DFT results

monoclinic gallium sesquioxide, vacancy–S defect pair (VGa–SO), charge 0, spin 1/2, on the Ga site with 4 O at a mean 1.84 Å and the O site with 3 Ga at a mean 1.87 Å, about C1 symmetry, nucleus: Ga with 6 O at 1.93 to 2.05 Å, 3.08 Å from the atom with the most spin by DD-PBE0 on HSE06 geometries (remark: a lower, rearranged state exists; the isotropic part lacks core polarization) → isotropic ⁶⁹Ga hyperfine coupling a 36.5 MHz, axial ⁶⁹Ga hyperfine coupling b (A∥ = a + 2b) 2.26 MHz
wurtzite gallium mononitride in No. 186, Zn–Sc defect pair (ZnGa–ScGa), charge 0, spin 1/2, about Cs symmetry, nucleus: Ga with 4 N at 1.93 to 1.96 Å, 1.95 Å from the atom with the most spin, mean of 2 alike by HSE06 (remark: the isotropic part lacks core polarization) → isotropic ⁶⁹Ga hyperfine coupling a -88.1 MHz, axial ⁶⁹Ga hyperfine coupling b (A∥ = a + 2b) 1.69 MHz